HfNiSi (space group No. 62)
functional: r²SCAN
G: 115 GPa
Young's modulus: 286 GPa

Ni3In7 (space group Im-3m)
functional: r²SCAN
G: 48 GPa
Young's modulus: 122 GPa

hexagonal Laves phase MgCo₂
functional: r²SCAN
G: 56 GPa
Young's modulus: 146 GPa

Zr₃Pd₄Ge₄ (space group No. 71)
functional: PBEsol
G: 76 GPa
Young's modulus: 198 GPa